Computed values

At the scalar-relativistic MP2 level, an isolated system of one neutral boron atom and one neutral tin atom (lowest electronic state found, relative to the separate atoms) (remark: not checked against measurements) shows an E_int at R = 0.9 Å of 71.74 eV, an E_int at R = 1 Å of 46.37 eV, an E_int at R = 1.1 Å of 30.28 eV, an E_int at R = 1.2 Å of 19.59 eV, an E_int at R = 1.3 Å of 12.35 eV and an E_int at R = 1.4 Å of 7.208 eV.
According to r2SCAN+rVV10, Mo(C6H6)2 adsorbed on a full inhibitor layer of (dimethylamino)trimethylsilane (bound by SiMe3(NMe2) + H* → SiC3H9* + C2H7N; 2.7 per nm²) on a-Al2O3 (7.2 OH/nm²) (1.11 nm² cell) (remark: not checked against measurements; a structure isn't fully relaxed; one patch of a glass that a learned potential made; the slab has a lower form) has a molecular E_ads, negative for exothermic adsorption of -0.63 eV.
According to PBEsol at r2SCAN's lattice, N on O's site next to interstitial H in monoclinic ZrO2 in P21/c (charge 0, at a 3-fold site of O, C1 symmetry, local vibrational mode: the highest of 2, mainly a stretch of N-H) has a harm. freq. of 3240 cm-1.
According to RPBE//r2SCAN+rVV10, the etch step (*Ge)(*GeH)2GeCl + HCl(g) → (*Ge)(*GeH)GeCl2 + *GeH2 (HCl breaking the Ge-Ge chain bond) on Ge(110), with one H on each top Ge atom (1.36 nm² cell) (remark: not checked against measurements) has an E(product) − E(separated reactants) of 1.66 eV.
At the r2SCAN+rVV10 with PBEsol's Born charges and ε∞ level, a rutile TiO2 supercell (8 formula units) containing 1 interstitial H plus 1 Y substituting for Ti (lowest arrangement found, stress-free, space group P1, the ideal rutile cell's axes a ≤ b, single domain at 0 K and fixed strain) (remark: this method missed its lab check; the cell is polar, so this may be a frozen ferroelectric's response; undoped rutile TiO2 comes out much too soft) shows an isotropic average of the static dielectric tensor of 66.1, an εa(0) of 61.2, a total (electronic + ionic) dielectric constant along b of 65.6 and a static dielectric tensor component εcc of 71.6.
According to ωB97M-V//ωB97X-D3(BJ), cleavage of the MoBr(CO)3–CO bond in gas-phase MoBr(CO)4 (remark: not checked against measurements) has a bond dissociation energy (BDE) at 0 K of 0.99 eV.
At the r2SCAN+rVV10 with HSE06 band edges level, Br on Se's site in cristobalite-like GeSe2 in I-42d (remark: this method missed its lab check) shows an ε(+/-) − Ev of 1.35 eV and an Ec − ε(+/-) of 1.02 eV.
According to HSE06 on r2SCAN+rVV10 geometries, non-polar orthorhombic (Pbcn) HfO2 with Zr on 25% of the cation sites, with the dopants filling adjacent cation planes in turn, normal to the polar phase's b axis (stress-free, Hf24Zr8O64 cell) (remark: not checked against measurements) has a relative energy with respect to the ferroelectric Pca2_1 phase of 7.5 meV per formula unit.
According to B3LYP-D4/C-PCM with no outer waters, [Ru(CH3O3S)(H2O)5]2+ in water (octahedral, doublet, ligand bound by 1 sulfuryl O; ligand, in any protonation state: methanesulfonate) has a d(O–H) of the most positively charged hydrogen of 0.975 Å, a zero-point vibrational energy of 476.8 kJ/mol and a coordination number of Ru of 6.
According to PBEsol ΔSCF on r2SCAN+rVV10 geometries, a C atom (in C3H8N; bonded to 2 H, N and C) of the adsorbed product of the step Hf(NEtMe)4 → Hf(NEtMe)3* + NEtMe* on bare wurtzite ZnO(10-10) (coverage 0.75 per nm²) (remark: not checked against measurements; the product may have lower forms) has a C 1s XPS peak shift in binding energy, referenced to C with bonds to 2 H, N and C in Hf(NEtMe)4 vapour of -0.67 eV.
According to rev-vdW-DF2//r2SCAN+rVV10, Cu(110) slab, initially bare, with H surface coverage of 1.4 atoms per square nanometre (0.72 nm² cell) (remark: r2SCAN+rVV10 missed its lab check on level shifts) has an electron work function of 4.72 eV and a ΔΦ relative to the unmodified surface of -0.01 eV.
At the rev-vdW-DF2//r2SCAN+rVV10 level, the reaction [C6H6N]* + MoCl5 → Cl* + [C6H6N]MoCl4 at a full inhibitor layer of aniline (bound by aniline + OH* → C6H6N* + H2O; 2.7 per nm²) on a-TiO2 (4.1 OH/nm²) (1.46 nm² cell) (remark: not checked against measurements; one patch of a glass that a learned potential made) shows a reaction energy to the fully separated products, referenced to the separated reactants of -0.62 eV.
According to HSE06 ΔSCF on r2SCAN geometries, an O atom (neighbours Zn at 1.90 Å (which has 4 O), Zn at 1.97 Å (4 O), Zn at 1.98 Å (3 O), Zn at 1.99 Å (5 O); 3.06 Å from the defect) at an O vacancy holding one H (charge +1; as H on metal; the missing O was bonded to 4 Zn; nearest metals Zn at 2.0 Å, Zn at 2.0 Å, Zn at 2.0 Å, Zn at 3.0 Å and Zn at 3.4 Å) in amorphous InGaZnO_x (In/Ga/Zn molar ratio 1/1/4) (remark: not checked against measurements; a learned potential made the glass; without the cell's charged background, about 0.2 eV higher per unit of positive charge) has a XPS chemical shift ΔEb of the O 1s level relative to its mean in the defect-free film of 0.49 eV.
According to r2SCAN on HSE06 geometries, As substituting for O in β-gallium sesquioxide (charge +2, spin 1/2, on the O site with 3 Ga at a mean 1.91 Å, about C1 symmetry, nucleus: O with 1 As at 1.83 Å and 2 Ga at 1.93 to 2.13 Å, 1.83 Å from the atom with the most spin) (remark: this charge is never the stable one; in a test radical the isotropic part was over 25% off the all-electron value) has an isotropic part of the ¹⁷O hyperfine tensor of -10.6 MHz and an anisotropic ¹⁷O hyperfine coupling constant b (A∥ = a + 2b) of -9.79 MHz.
According to r²SCAN, the APB on (112) in cubic indium monoarsenide in F-43m, No. 216 (after sliding sideways from the ideal structure, mean of two inequivalent boundaries) (remark: not checked against measurements; the two boundaries charge each other, so it depends on their spacing) has a planar fault energy of 611 mJ/m².
According to rev-vdW-DF2, the H adatom on Ru(0001) at an initial EtCp coverage of 1.9 nm⁻² (1.59 nm² cell) has a minimum adsorbate–surface H–Ru distance of 1.88 Å.